HSE06-D3(BJ) on r2SCAN+rVV10 geometries run on a 5-layer stack of WSe2 in AbA BcB CbC BcB CaC stacking, sites lettered from the bottom, anions in capitals (remark: not checked against measurements) finished: electrostatic potential step (vacuum above minus below) = -89.9 mV, out-of-plane 2D polarization (positive upward) = -0.796 pC/m
PW6B95-D3(BJ)//ωB97X-D3(BJ) run on CuCl + N2H4 → Cu(NH2)2Cl (gas phase, oxidative addition) (remark: the same calculation in ωB97M-V missed its lab check on activation energies; spin-contaminated) finished: activation enthalpy at 298 K (from separated reactants, singlet path) = 3.9 kJ/mol
r²SCAN run on amorphous indium gallium zinc oxide with an atomic ratio of In:Ga:Zn = 1:3:2, O atom (bonded to 1 Ga and 2 Zn; 3.01 Å from the defect) at an O vacancy (charge +2; the missing O was bonded to 3 Ga; nearest metals Ga at 2.3 Å, Ga at 2.6 Å, Ga at 2.8 Å, Ga at 2.8 Å and Zn at 2.9 Å) (remark: such values missed their lab check; a learned potential made the glass) finished: quadrupole coupling C_Q of ¹⁷O = 5.70 MHz, field-gradient asymmetry η = 0.54
vdW-DF2 run on HCl adsorbate on TiN(111) capped with a saturated NH layer in place of the next N layer, coverage 1.08 per nm², reacted: split into Cl (unbound) and H (on N), 1 Cl-H bond opened (remark: not checked against measurements; an idealized termination; other products may be lower) finished: reactive adsorption energy from the gas (negative if exothermic) = -0.46 eV
a mean-field microkinetic model on rev-vdW-DF2 (worse than guessing on published processes) run on NiSi2 thermal ALD with alternating NiCl2 and SiH3CH3 pulses, NiCl2 first, on Si-terminated NiSi2(111), doses: 10 Pa for 2 s then 100 Pa for 10 s, with 5 s purges (remark: this model missed its lab check; growth from the precursor alone may be false; some by-products' volatility is assumed; saturation is unsure, as dense layers rebuild the surface; self-limited growth, off the film's composition; the amount may depend on the film's assumed reach) finished: net Ni growth per cycle (300 °C) = 6.2 atoms/nm², net Si growth per cycle (300 °C) = 2.9 atoms/nm²
DD-RSH-CAM run on ordered In0.125Al0.875N in Cm, Al-site La, ordered compound, not a random alloy, Wyckoff site 2a, 4 × N at d_avg = 1.91 Å (remark: a charge may not be stable) finished: zero phonon line (electron capture at charge +1) = 4.30 eV, relaxation energy (electron capture at charge +1) = 0.75 eV, mean phonon energy (electron capture at charge +1) = 66 meV, lower bound on the Huang Rhys factor (electron capture at charge +1) = 11.3, classical barrier to nonradiative capture (electron capture at charge +1) = 4.20 eV, emission peak if radiative (electron capture at charge +1) = 3.55 eV
harmonic transition-state theory on rev-vdW-DF2 run on splitting of chemisorbed SiClI2 into adsorbed SiClI and an iodine adatom on Si-terminated TaSi2(10-12) (remark: this method missed its lab check on barriers) finished: log10 of the forward rate constant in s⁻¹ (200 °C) = 11.7, log10 of the forward rate constant in s⁻¹ (300 °C) = 11.8, log10 of the forward rate constant in s⁻¹ (400 °C) = 12.0
r2SCAN+rVV10 run on ZB AlN containing 4.17% magnesium and 4.17% hafnium (cation basis), fully relaxed Al44Mg2Hf2N48 supercell, one special quasi-random structure finished: effective coordination number of N = 3.9, mean bond length of N = 1.902 Å
LDA run on polar orthorhombic (Pca21) ZrO2 with Mg on 3.12% of the cation sites and compensating vacancies on 1.56% of the O sites, ε = -2% (biaxial), (001) film, Zr31MgO63 SQS supercell, uniform P reversal, spacer and polar layers trading places (remark: the same calculation in r2SCAN+rVV10 missed its lab check; real films switch at far lower fields) finished: intrinsic coercive field from the path's steepest slope (forward) = 11.5 MV/cm, intrinsic coercive field from the path's steepest slope (backward) = 9.0 MV/cm
PBEsol run on Y-doped tetragonal (P42/nmc) ZrO2 with Y on 6.25% of cation sites and compensating vacancies on 1.56% of O sites, lattice-matched to the polar phase's (111) plane under -3% biaxial strain, own minimum-energy orientation, cation disorder from a single Zr30Y2O63 SQS (remark: not checked against measurements; the tetragonal cell is distorted, and is tetragonal only on average) finished: shortest edge of the pseudocubic cell = 5.110 Å, middle edge of the pseudocubic cell = 5.128 Å, longest edge of the pseudocubic cell = 5.256 Å
HISS run on monoclinic hafnium oxide, Hf-site Li, spin state with total moment 1 μB for defect charge 0 and 0 μB for defect charge -1 (remark: such values missed their lab check) finished: vertical emission energy if radiative (electron capture at charge 0) = 2.84 eV, vertical photoionization energy (electron release from charge -1) = 6.27 eV
r²SCAN run on silicon in Fd-3m, ordered alloy with In substituting for 1 of 16 Si atoms, charge-neutral Si15In cell with F-43m symmetry, under [111] uniaxial tensile stress, remaining stresses zero (remark: on a k-mesh that may miss the band edges) finished: calculated band gap (from the highest filled to the lowest empty level, so zero if the guest adds carriers, at 12.5% tensile strain) = 0.00 eV, calculated band gap (from the highest filled to the lowest empty level, so zero if the guest adds carriers, at 15% tensile strain) = 0.00 eV, calculated band gap (from the highest filled to the lowest empty level, so zero if the guest adds carriers, at 17.5% tensile strain) = 0.00 eV, calculated band gap (from the highest filled to the lowest empty level, so zero if the guest adds carriers, at 18.8% tensile strain) = 0.00 eV, calculated band gap (from the highest filled to the lowest empty level, so zero if the guest adds carriers, at 20% tensile strain) = 0.00 eV
rev-vdW-DF2 with HSE06 band edges run on alpha-alumina in R-3c, Al-site Mo, Δμi = 0 for all elements, relative to the elemental phases (remark: not checked against measurements) finished: formation energy with Fermi level in mid gap = 6.02 eV, most stable charge with Fermi level in mid gap = 0.00 e
r2SCAN-D4//ωB97X-D3(BJ) run on removal of CO from gaseous Ru(CO)2(PH3) to leave Ru(CO)(PH3) (remark: not checked against measurements; a ground state's spin is unsure) finished: bond dissociation energy at 0 K = 2.14 eV
PBEsol ΔSCF on HSE06 geometries run on HfO2/GaAs(001) stack (Ga-terminated substrate), O atom (bonded to 3 Hf at 2.04 to 2.12 Å; 5.9 Å into the amorphous HfO2 from the interface) in a stack (remark: atoms' shifts narrowly missed their lab check; one small model of the interface) finished: core-level O 1s binding-energy shift (relative to the mean line inside the amorphous HfO2) = -0.33 eV, initial-state part of the O 1s shift (relative to the mean line inside the amorphous HfO2) = -0.36 eV, final-state (screening) part of the O 1s shift (relative to the mean line inside the amorphous HfO2) = 0.03 eV
r2SCAN+rVV10 run on unmodified (-111) face of monoclinic-phase ZrO2, etch step HCl(g) → Cl (on 1 Zr) + H (on 1 O) (HCl splitting its H-Cl bond, starting over Zr and O), 1.33 nm² surface cell finished: zero-point correction to the reaction energy (from the separated reactants to the product) = 0.14 eV
ωB97M-V//PBE0-D3(BJ) run on the gas-phase reaction Ta(NEt)(OiPr)3 → Ta(NEt)(OH)(OiPr)2 + propene (remark: not checked against measurements) finished: reaction enthalpy at 298 K = 73.0 kJ/mol, Gibbs energy of reaction at 298 K and 1 bar = 17 kJ/mol, Gibbs energy of reaction at 500 K and 1 bar = -23 kJ/mol, Gibbs energy of reaction at 700 K and 1 bar = -64 kJ/mol
r2SCAN with HSE06 band edges run on MgAl2O4 spinel in Fd-3m, Cr on Mg's site (remark: less sure for a partly filled d or f shell; a charge may not be stable; an unsure finite-size correction; the carriers may be the host's own; the host's gap may be too narrow; this method missed its lab check) finished: transition level above valence band (+4/+3) = 0.22 eV, transition level below conduction band (+4/+3) = 6.97 eV
r2SCAN ΔSCF on r2SCAN+rVV10 geometries run on low-cristobalite SiO2 (101) facet carrying trimethylsilyloxy groups at 2.4/nm² and OH at 2.4/nm², N atom (in N2O; bonded to N, and to C of the surface; accepting an H bond from O) of reacted N2O (turned into CH3N2O (with CH3 from the slab, on Si)), areal coverage of 0.61 per square nanometer (remark: not checked against measurements; one of several forms of this termination; other products may be lower; less sure, as electrons probably drifted into a level that the hole pulls down) finished: core-level N 1s binding-energy shift (relative to N bonded to N in gaseous N2O) = -3.37 eV, final-state (screening) part of the N 1s shift (relative to N bonded to N in gaseous N2O) = -2.18 eV
ωB97M-V//ωB97X-D3(BJ) run on gaseous MoO2(Me-amd)2, name: bis(N,N'-dimethylacetamidinato)dioxomolybdenum finished: Mo 4d share of the extra electron's orbital in the rearranged anion = 61 %, O 2p share of the extra electron's orbital in the rearranged anion = 20 %, N 2p share of the extra electron's orbital in the rearranged anion = 11 %, root-mean-square radius of the extra electron's orbital in the rearranged anion = 1.7 Å
r²SCAN run on Hf0.5Zr0.5O2:Sr (3.12 cat%) in the monoclinic P21/c phase with compensating V_O on 1.56% of sites, lattice-matched to the polar phase's (111) plane under -1% biaxial strain, own minimum-energy orientation, cation disorder from a single Zr16Hf15SrO63 SQS (remark: not checked against measurements; the monoclinic phase is strongly distorted) finished: calculated band gap (counting any defect levels) = 4.32 eV
HSE06 on r2SCAN geometries run on amorphous InGaZnO4 (cooled at 270 K/ps), In atom (bonded to 5 O; to 6 O without the defect; 3.33 Å from the defect) at an O vacancy holding two H (charge +2; as one H on metal and a hydroxyl; the missing O was bonded to 2 In and 2 Zn; nearest metals Zn at 1.7 Å, Zn at 1.9 Å, In at 2.9 Å, In at 3.4 Å and Ga at 3.5 Å) (remark: such values missed their lab check, which had only other elements; a learned potential made the glass; includes a lasting rearrangement of the glass) finished: quadrupole coupling C_Q of ¹¹⁵In = -326 MHz
r²SCAN run on nickel monosilicide in Pnma, Pd_i migration, cell setting with b < a < c finished: Bader charge of Pd (in the lowest state) = -0.70 e, magnetic moment of Pd (in the lowest state) = 0.0 μB, relaxation volume (in the lowest state) = 18.7 Å³, shortest Pd-Si distance (in the lowest state) = 2.34 Å, shortest Pd-Ni distance (in the lowest state) = 2.54 Å
scalar-relativistic r2SCAN run on isolated Al⁰–Cl⁰ atom pair, lowest-lying electronic state obtained finished: highest occupied orbital energy (0.125 Å apart) = -4.68 eV, highest occupied orbital energy (0.15 Å apart) = -5.14 eV, highest occupied orbital energy (0.2 Å apart) = -5.83 eV, highest occupied orbital energy (0.25 Å apart) = -6.29 eV, highest occupied orbital energy (0.3 Å apart) = -5.95 eV, highest occupied orbital energy (0.35 Å apart) = -5.97 eV
rev-vdW-DF2 run on W cluster of 3 atoms on β-Si3N4(10-10) carrying 4.5 NH2/nm² and 4.5 NH/nm², no reaction with the surface (remark: the same calculation in r2SCAN+rVV10 missed its lab check; may include a change of the surface itself; rests on an intact structure that is metastable against reacting with the surface; the flat form isn't level) finished: energy of the heaped or upright form less the flat-lying form = -0.67 eV
PBEsol on HSE06 geometries run on cubic gallium phosphide, H interstitial, charge 0, spin 1/2, about C3v symmetry, nucleus: Ga with 4 P at 2.36 Å, 3.87 Å from the atom with the most spin, mean of 3 alike (remark: this charge is never the stable one) finished: net spin on the atom (in its Voronoi cell) = 0.015 electrons
rev-vdW-DF2 run on Rh(CH2CHCH2)3 adsorbed on Rh(111) precovered with 12.7 H per nm², 1.57 nm² cell finished: net Bader charge on the adsorbate = 0.31 e, work function change on adsorption = -1.59 eV, highest harmonic wavenumber of the adsorbate = 3143 cm-1
ωB97M-V/SMD//B3LYP-D4 with no outer waters run on aqueous [CeF5(OH)]³⁻ ion, octahedrally coordinated, doublet spin state finished: HOMO energy = -6.746 eV, LUMO energy (may be a diffuse state) = 0.750 eV, continuum solvation energy = -1765.4 kJ/mol, dipole moment (about the center of mass) = 1.66 D
r2SCAN-D4//ωB97X-D3(BJ) run on gaseous OsO4, name: osmium tetroxide (remark: not checked against measurements) finished: vertical electron affinity = 1.53 eV, adiabatic electron affinity = 2.05 eV, anion vertical detachment energy = 2.30 eV
PBE0-D3(BJ)//ωB97X-D3(BJ) run on gas-phase dissociative ionization e⁻ + HfCp2Cl → HfCpCl + Cp⁺ + 2 e⁻ (remark: not checked against measurements; a ground state's spin is unsure) finished: thermochemical threshold energy at 0 K = 12.78 eV
r2SCAN+rVV10//rev-vdW-DF2 run on dissociation step *CHC(O)O → *CO2 + *CH on the (111) facet of Cu (remark: the same calculation in rev-vdW-DF2 missed its lab check) finished: activation barrier from the adsorbed reactant = 0.87 eV
optB88-vdW//rev-vdW-DF2 run on the reaction C2H5* + O* → C2H4* + OH* on Co(0001) (remark: the same calculation in rev-vdW-DF2 missed its lab check) finished: activation barrier from the separately adsorbed reactants = 1.00 eV